the aqueous cleavage of the Si-N bond of Si(CH3)3-NHSiH3 (a cluster model of SiCN) by F⁻, 3 further explicit waters, etchant at 1 mol/L, direct path with no adduct
functional: ωB97M-V/SMD//B3LYP-D4
remark: this method missed its lab check
Gibbs energy of the reactant complex relative to the separated reactants (25 °C): 34.0 kJ/mol
Gibbs energy of the transition state relative to the separated reactants (Si-F forms, Si-N breaks and H transfer, 25 °C): 105.3 kJ/mol
Gibbs energy of the product complex relative to the separated reactants (25 °C): 61.7 kJ/mol

aqueous cleavage of the Ti-N bond of Ti(NH2)3-NHTi(NH2)3 (a cluster model of a nitrogen-rich nitride of Ti) by F⁻, 3 further explicit waters, etchant at 1 mol/L, a path on which the metal first binds the new group
functional: LC-ωPBE-D3(BJ)/SMD//B3LYP-D4
remark: this method missed its lab check; includes the metal's uptake of water; the metal may hold too few waters; forms with a further bridge, which can be much lower, were left out
Gibbs energy of the reactant complex relative to the separated reactants (25 °C): -289.9 kJ/mol
Gibbs energy of the first transition state relative to the separated reactants (Ti-F forms, 25 °C): -274.8 kJ/mol
Gibbs energy of the intermediate relative to the separated reactants (with the bond whole and a new group other than water on the metal, 25 °C): -321.8 kJ/mol
Gibbs energy of the product complex relative to the separated reactants (25 °C): -305.6 kJ/mol

Si-H cleavage by HF₂⁻(aq) in SiF₃-H, 3 further explicit waters, etchant at 1 mol/L, associative path
functional: DLPNO-CCSD(T)/CBS//B3LYP-D4 plus ωB97M-V/SMD solvation
remark: this method missed its lab check
Gibbs energy of the reactant complex relative to the separated reactants (25 °C): 32.0 kJ/mol
Gibbs energy of the first intermediate relative to the separated reactants (adduct, 25 °C): -18.1 kJ/mol
Gibbs energy of the second transition state relative to the separated reactants (Si-F forms and 2 H transfers, 25 °C): 6.4 kJ/mol
Gibbs energy of the second intermediate relative to the separated reactants (adduct, 25 °C): -2.0 kJ/mol
Gibbs energy of the third transition state relative to the separated reactants (Si-H breaks and H transfer, 25 °C): 9.6 kJ/mol
Gibbs energy of the product complex relative to the separated reactants (25 °C): -137.2 kJ/mol

cleavage of the Si–O bond by aqueous H₂F₃⁻ in the Si(OH)₂F-OSiH₃ cluster model of SiO₂, 3 further explicit waters, etchant at 1 mol/L, associative path
functional: ωB97M-V/C-PCM//B3LYP-D4
remark: this method missed its lab check
Gibbs energy of the reactant complex relative to the separated reactants (25 °C): 24.9 kJ/mol
Gibbs energy of the first transition state relative to the separated reactants (Si-F forms, 25 °C): 41.3 kJ/mol
Gibbs energy of the intermediate relative to the separated reactants (adduct, 25 °C): 15.6 kJ/mol
Gibbs energy of the second transition state relative to the separated reactants (Si-O breaks and 2 H transfers, 25 °C): 34.5 kJ/mol
Gibbs energy of the product complex relative to the separated reactants (25 °C): 11.8 kJ/mol

hydrolysis of the Si–Cl bond in SiH₂(SiH₃)–Cl (a cluster model of halogen-etched silicon) in aqueous solution, 3 further explicit waters, in pure water, associative path
functional: ωB97M-V/SMD//B3LYP-D4
remark: this method missed its lab check
Gibbs energy of the reactant complex relative to the separated reactants (25 °C): 18.9 kJ/mol
Gibbs energy of the intermediate relative to the separated reactants (adduct, 25 °C): 16.3 kJ/mol
Gibbs energy of the second transition state relative to the separated reactants (Si-Cl breaks and 2 H transfers, 25 °C): 21.5 kJ/mol
Gibbs energy of the product complex relative to the separated reactants (25 °C): 3.8 kJ/mol

NH₃-assisted In-P hydrolysis step in aqueous etching of InP (modeled by the In(OH)₂(H₂O)-PH₂ cluster), 3 further explicit waters, etchant at 1 mol/L, hydrolysis
functional: PBE0-D3(BJ)/SMD//B3LYP-D4
remark: this method missed its lab check; includes the metal's uptake of water; the metal may hold too few waters
Gibbs energy of the reactant complex relative to the separated reactants (25 °C): -19.8 kJ/mol
Gibbs energy of the first transition state relative to the separated reactants (H transfer, 25 °C): 70.3 kJ/mol
Gibbs energy of the intermediate relative to the separated reactants (with the bond whole and no new group other than water on the metal, 25 °C): 32.0 kJ/mol
Gibbs energy of the product complex relative to the separated reactants (25 °C): 25.1 kJ/mol

aqueous Si-Sn scission with F⁻ as the etching species (SiH₂(OH)-SnH₃ cluster for SiGeSn), 3 further explicit waters, etchant at 1 mol/L, direct path with no adduct
functional: PBE0-D3(BJ)/SMD//B3LYP-D4
remark: this method missed its lab check
Gibbs energy of the reactant complex relative to the separated reactants (25 °C): 19.5 kJ/mol
Gibbs energy of the first transition state relative to the separated reactants (Si-F forms and Si-Sn breaks, 25 °C): 50.8 kJ/mol
Gibbs energy of the intermediate relative to the separated reactants (with the bond broken and a new group on the center, 25 °C): -10.1 kJ/mol
Gibbs energy of the second transition state relative to the separated reactants (H transfer, 25 °C): 18.7 kJ/mol
Gibbs energy of the product complex relative to the separated reactants (25 °C): -34.7 kJ/mol

aqueous cleavage of the Si-O bond of Si(CH2SiH3)(OH)2-OSiH3 (a cluster model of a low-k film or a silane's monolayer) by H3PO4, 3 further explicit waters, etchant at 1 mol/L, associative path
functional: r2SCAN-D4/SMD//B3LYP-D4
remark: this method missed its lab check
Gibbs energy of the reactant complex relative to the separated reactants (25 °C): 8.0 kJ/mol
Gibbs energy of the first transition state relative to the separated reactants (Si-O forms, 25 °C): 57.5 kJ/mol
Gibbs energy of the first intermediate relative to the separated reactants (adduct, 25 °C): 52.6 kJ/mol
Gibbs energy of the second transition state relative to the separated reactants (H transfer, 25 °C): 58.2 kJ/mol
Gibbs energy of the second intermediate relative to the separated reactants (adduct, 25 °C): 61.0 kJ/mol
Gibbs energy of the third transition state relative to the separated reactants (Si-O breaks and 2 H transfers, 25 °C): 73.7 kJ/mol